First-principles data

gas-phase elimination of atomic bromine from SiFBr⁺ yielding SiF⁺ | ωB97M-V//ωB97X-D3(BJ) (remark: not checked against measurements) | 0 K dissociation energy 1.21 eV
gas-phase fragmentation of the SnH(NH2)3⁻ anion to Sn(NH2)3⁻ and atomic hydrogen | ωB97M-V//ωB97X-D3(BJ) (remark: not checked against measurements; the ion is at best metastable) | 0 K dissociation energy 0.87 eV
the gas-phase dissociation PbO2⁺ (rearranged) → PbO + O⁺ | ωB97M-V//ωB97X-D3(BJ) (remark: not checked against measurements; unsure, as CCSD(T) disagrees) | 0 K dissociation energy 8.29 eV
the gas-phase dissociation TiCp2Me⁺ → TiCp2 + CH3⁺ | ωB97M-V//ωB97X-D3(BJ) (remark: not checked against measurements) | 0 K dissociation energy 5.44 eV
the gas-phase dissociation Rh(SiH3)(CO)2⁺ → Rh(CO)2 + SiH3⁺ | ωB97M-V//ωB97X-D3(BJ) (remark: not checked against measurements) | 0 K dissociation energy 3.17 eV
the gas-phase dissociation InMe2(OSiMe3)⁻ → InMe2⁻ + OSiMe3 | ωB97M-V//ωB97X-D3(BJ) (remark: not checked against measurements) | 0 K dissociation energy 3.67 eV
dissociation of gaseous OsOF⁺ into OsF and O⁺ | ωB97M-V//ωB97X-D3(BJ) (remark: not checked against measurements; includes a large, rough spin-orbit shift; a ground state's spin is unsure; spin-contaminated) | 0 K dissociation energy 10.06 eV
gas-phase dissociation Mo(NtBu)2(OH)2⁻ → Mo(NtBu)(OH)2⁻ + NtBu | ωB97M-V//ωB97X-D3(BJ) (remark: not checked against measurements) | 0 K dissociation energy 4.31 eV
gas-phase dissociation SbH2(vinyl)⁺ (rearranged) → SbH2⁺ + C2H3 | ωB97M-V//ωB97X-D3(BJ) (remark: not checked against measurements) | 0 K dissociation energy 3.88 eV
gas-phase fragmentation reaction [Ni(PF3)2]⁺ → [PF3]⁺ + Ni(PF3) | ωB97M-V//ωB97X-D3(BJ) (remark: not checked against measurements; the double hybrid and the other functionals disagree) | 0 K dissociation energy 5.75 eV
the gas-phase dissociation NiCpF⁻ → NiF⁻ + Cp | ωB97M-V//ωB97X-D3(BJ) (remark: not checked against measurements; the double hybrid and the other functionals disagree; a ground state's spin is unsure; an electronic state is unsure) | 0 K dissociation energy 3.35 eV
gas-phase dissociation SiF2(OtBu)⁺ → SiF(OtBu)⁺ + F | ωB97M-V//ωB97X-D3(BJ) (remark: not checked against measurements) | 0 K dissociation energy 6.13 eV
gas-phase dissociation In(C5Me5)Me2⁺ → In(C5Me5)Me⁺ + CH3 | ωB97M-V//ωB97X-D3(BJ) (remark: not checked against measurements) | 0 K dissociation energy 1.35 eV
the gas-phase dissociation GeEt2⁺ → GeEt + C2H5⁺ | ωB97M-V//ωB97X-D3(BJ) (remark: not checked against measurements) | 0 K dissociation energy 2.96 eV
gas-phase fragmentation of the AsOBr⁻ anion to AsO⁻ and atomic bromine | ωB97M-V//ωB97X-D3(BJ) (remark: not checked against measurements) | 0 K dissociation energy 3.31 eV
gas-phase fragmentation of the SnBr3⁻ anion to SnBr2⁻ and atomic bromine | ωB97M-V//ωB97X-D3(BJ) (remark: not checked against measurements) | 0 K dissociation energy 3.66 eV
gas-phase elimination of an atomic chlorine anion from PdCl2⁻ to leave PdCl | ωB97M-V//ωB97X-D3(BJ) (remark: not checked against measurements) | 0 K dissociation energy 2.72 eV
gas-phase elimination of an atomic chlorine anion from ZrCl2(OH)2⁻ to leave ZrCl(OH)2 | ωB97M-V//ωB97X-D3(BJ) (remark: not checked against measurements) | 0 K dissociation energy 1.98 eV
the gas-phase dissociation CoI⁻ → Co⁻ + I | ωB97M-V//ωB97X-D3(BJ) (remark: not checked against measurements; includes a large, rough spin-orbit shift; a ground state's spin is unsure) | 0 K dissociation energy 3.37 eV
the gas-phase dissociation Hf(CF3)Cl3⁻ → Hf(CF3)Cl2 + Cl⁻ | ωB97M-V//ωB97X-D3(BJ) (remark: not checked against measurements) | 0 K dissociation energy 3.42 eV
gas-phase dissociation SiF4(py)⁺ (in loosely held pieces) → SiF3(py) + F⁺, py: pyridine | ωB97M-V//ωB97X-D3(BJ) (remark: not checked against measurements) | 0 K dissociation energy 13.71 eV
gas-phase dissociation TiCl3(StBu)⁻ → TiCl2(StBu)⁻ + Cl | ωB97M-V//ωB97X-D3(BJ) (remark: not checked against measurements; far from the other functionals) | 0 K dissociation energy 4.72 eV
gas-phase dissociation Si(NEt2)2⁺ → Si(NEt2) + NEt2⁺ (rearranged) | ωB97M-V//ωB97X-D3(BJ) (remark: not checked against measurements) | 0 K dissociation energy 1.43 eV
gas-phase elimination of atomic oxygen from SiO(OH)2⁺ yielding Si(OH)2⁺ | ωB97M-V//ωB97X-D3(BJ) (remark: not checked against measurements) | 0 K dissociation energy 4.39 eV